Calculated properties

[DFT-r2SCAN] tetragonal CaPt2Ti2 [I4/mmm]: bare plasma frequency ω_pl = 2.96 eV, √⟨v_F²⟩ = 3.53 ×10⁵ m/s, figure of merit ρ_0λ = 21.7 ×10⁻¹⁶ Ω m², minimum plasma frequency = 2.78 eV, highest plasma frequency ω_p in any direction = 3.28 eV, resistivity–mean free path product along the best axis = 16.3 ×10⁻¹⁶ Ω m²
[DFT-r2SCAN] MgHf4S8 [C2/m]: bare plasma frequency ω_pl = 3.22 eV, √⟨v_F²⟩ = 5.00 ×10⁵ m/s, figure of merit ρ_0λ = 24.6 ×10⁻¹⁶ Ω m², minimum plasma frequency = 0.76 eV, highest plasma frequency ω_p in any direction = 3.97 eV, resistivity–mean free path product along the best axis = 16.0 ×10⁻¹⁶ Ω m²
[DFT-r2SCAN] tetragonal B4NiSc [I4/mmm]: bare plasma frequency ω_pl = 2.73 eV, √⟨v_F²⟩ = 3.17 ×10⁵ m/s, figure of merit ρ_0λ = 22.7 ×10⁻¹⁶ Ω m², minimum plasma frequency = 2.67 eV, highest plasma frequency ω_p in any direction = 2.83 eV, resistivity–mean free path product along the best axis = 20.9 ×10⁻¹⁶ Ω m²
[r2SCAN+rVV10] orthorhombic AuInTe3Zr [Cmcm]: bare plasma frequency ω_pl = 0.89 eV, √⟨v_F²⟩ = 2.74 ×10⁵ m/s, figure of merit ρ_0λ = 191 ×10⁻¹⁶ Ω m², minimum plasma frequency = 0.43 eV, highest plasma frequency ω_p in any direction = 1.25 eV, resistivity–mean free path product along the best axis = 103 ×10⁻¹⁶ Ω m²
[DFT-r2SCAN] cubic Ag4LaMg [F-43m]: bare plasma frequency ω_pl = 4.07 eV, √⟨v_F²⟩ = 5.34 ×10⁵ m/s, figure of merit ρ_0λ = 16.1 ×10⁻¹⁶ Ω m²
[DFT-r2SCAN] tetragonal AlBaIn3 [I4mm]: bare plasma frequency ω_pl = 3.79 eV, √⟨v_F²⟩ = 8.61 ×10⁵ m/s, figure of merit ρ_0λ = 31.2 ×10⁻¹⁶ Ω m², minimum plasma frequency = 2.48 eV, highest plasma frequency ω_p in any direction = 4.30 eV, resistivity–mean free path product along the best axis = 25.1 ×10⁻¹⁶ Ω m²
[r2SCAN+U] GdNiO3 [R-3c]: bare plasma frequency ω_pl = 2.78 eV, √⟨v_F²⟩ = 5.30 ×10⁵ m/s, figure of merit ρ_0λ = 35.4 ×10⁻¹⁶ Ω m², minimum plasma frequency = 2.73 eV, highest plasma frequency ω_p in any direction = 2.88 eV, resistivity–mean free path product along the best axis = 35.0 ×10⁻¹⁶ Ω m²
[r2SCAN+U] orthorhombic CrCu2F6 [Pnnm]: bare plasma frequency ω_pl = 0.25 eV, √⟨v_F²⟩ = 0.37 ×10⁵ m/s, figure of merit ρ_0λ = 325 ×10⁻¹⁶ Ω m², minimum plasma frequency = 0.14 eV, highest plasma frequency ω_p in any direction = 0.35 eV, resistivity–mean free path product along the best axis = 189 ×10⁻¹⁶ Ω m²